Simulation summary

| Crystal | Case | Theory | Remark | Elastic stiffness constant C44 [GPa] | Elastic stiffness constant C55 [GPa] | Elastic stiffness constant C66 [GPa] |
|---|---|---|---|---|---|---|
| ZrO2:(Ba,Ta) in the polar Pca2₁ phase, on 3.12% and 6.25% of cation sites respectively | no applied stress, random alloy modelled by one Zr29Ta2BaO64 SQS, single-domain, axis convention: 1 the longest axis, 3 parallel to P on the fluorite-referenced branch | r2SCAN+rVV10 | not checked against measurements | 83 | 85 | 118 |
| Gd-doped polar orthorhombic Hf0.5Zr0.5O2 (Pca2₁) with Gd on 6.25% of cation sites and charge-compensating vacancies on 1.56% of O sites | (001) film, 0% biaxial strain, Hf15Zr15Gd2O63 SQS cell, single domain, axis 1 = long axis, axis 3 ∥ P (fluorite reference) | r2SCAN | not checked against measurements | 85 | 76 | 112 |
| polar orthorhombic (space group No. 29) ZrO2 co-substituted with Al (3.12% of cation sites) and Y (3.12% of cation sites) plus compensating O-site vacancies (1.56% of O sites) | no applied stress, random alloy modelled by one Zr30AlYO63 SQS, single-domain, axis convention: 1 the longest axis, 3 parallel to P on the fluorite-referenced branch | r2SCAN+rVV10 | not checked against measurements | 78 | 73 | 109 |
| Gd-doped polar orthorhombic ZrO2 (Pca2₁) with Gd on 6.25% of cation sites and charge-compensating vacancies on 1.56% of O sites | (111) film, 0% biaxial strain, Zr30Gd2O63 SQS cell, single domain, axis 1 = long axis, axis 3 ∥ P (fluorite reference) | r2SCAN | not checked against measurements | 74 | 71 | 106 |
| Ta,N-codoped polar orthorhombic HfO2 (Pca2₁) with Ta on 12.5% of cation sites and N on 6.25% of anion sites | no applied stress, random alloy modelled by one Hf28Ta4O60N4 SQS, single-domain, axis convention: 1 the longest axis, 3 parallel to P on the fluorite-referenced branch | r2SCAN+rVV10 | not checked against measurements | 98 | 99 | 141 |
| Cd-doped polar orthorhombic HfO2 (Pca2₁) with Cd on 9.38% of cation sites and charge-compensating vacancies on 4.69% of O sites | no applied stress, random alloy modelled by one Hf29Cd3O61 SQS, single-domain, axis convention: 1 the longest axis, 3 parallel to P on the fluorite-referenced branch | PBEsol | not checked against measurements | 72 | 64 | 94 |
| polar orthorhombic (Pca21) HfO2 with C on 3.12% of the cation sites | stress-free, one quasi-random Hf31CO64 cell, single domain, axis 1 the long one and 3 along the polarization as counted from fluorite | r2SCAN | not checked against measurements | 88 | 85 | 123 |
| polar orthorhombic (Pca21) Hf0.5Zr0.5O2 with Pb on 9.38% of the cation sites and compensating vacancies on 4.69% of the O sites | stress-free, one quasi-random Zr15Hf14Pb3O61 cell, single domain, axis 1 the long one and 3 along the polarization as counted from fluorite | r2SCAN | not checked against measurements | 76 | 63 | 86 |
| Ti-alloyed polar Pca2₁ Hf0.5Zr0.5O2 with Ti on 6.25% of cation sites | (001) film, +3% biaxial strain, Hf15Zr15Ti2O64 SQS cell, single domain, axis 1 = long axis, axis 3 ∥ P (fluorite reference) | r2SCAN+rVV10 | not checked against measurements | 79 | 24 | 79 |
| polar orthorhombic (Pca21) ZrO2 with Se on 6.25% of the anion sites | fully relaxed (zero stress), Zr32O60Se4 supercell, single ferroelectric domain, Voigt axes 1 ∥ long lattice vector and 3 ∥ P counted from fluorite | r2SCAN+rVV10 | not checked against measurements | 53 | 76 | 101 |
| Ce-alloyed polar Pca2₁ ZrO2 with Ce on 12.5% of cation sites | (111) film, 0% biaxial strain, Zr28Ce4O64 SQS cell, single domain, axis 1 = long axis, axis 3 ∥ P (fluorite reference) | r2SCAN | not checked against measurements | 79 | 72 | 105 |
| polar orthorhombic ZrO2 containing Sn on 6.25% of cation sites and uncompensated V_O on 1.56% of O sites | no applied stress, random alloy modelled by one Zr30Sn2O63 SQS, single-domain, axis convention: 1 the longest axis, 3 parallel to P on the fluorite-referenced branch | r2SCAN | not checked against measurements | 80 | 71 | 107 |
| Sb-doped polar orthorhombic Hf0.5Zr0.5O2 (Pca2₁) with Sb on 18.8% of cation sites and charge-compensating vacancies on 4.69% of O sites | no applied stress, random alloy modelled by one Hf13Zr13Sb6O61 SQS, single-domain, axis convention: 1 the longest axis, 3 parallel to P on the fluorite-referenced branch | PBEsol | not checked against measurements | 72 | 55 | 91 |
| HfO2:(La,Ta) in the polar Pca2₁ phase, on 12.5% and 12.5% of cation sites respectively | no applied stress, random alloy modelled by one Hf24La4Ta4O64 SQS, single-domain, axis convention: 1 the longest axis, 3 parallel to P on the fluorite-referenced branch | PBEsol | not checked against measurements; the polar phase is strongly distorted | 69 | 32 | 75 |
| Hf0.5Zr0.5O2:(Al,W) in the polar Pca2₁ phase, on 6.25% and 3.12% of cation sites respectively | no applied stress, random alloy modelled by one Zr15Hf14Al2WO64 SQS, single-domain, axis convention: 1 the longest axis, 3 parallel to P on the fluorite-referenced branch | r2SCAN+rVV10 | not checked against measurements | 86 | 76 | 117 |
| anion-doped polar o-ZrO2 with 3.12% of the anion sites occupied by N and 1.56% of the O sites vacant as charge compensation | epitaxial (001) film, -2% in-plane biaxial strain, Zr32O61N2 supercell, single domain, 1 = long axis, 3 = direction of P with fluorite as reference | LDA | not checked against measurements | 82 | 95 | 134 |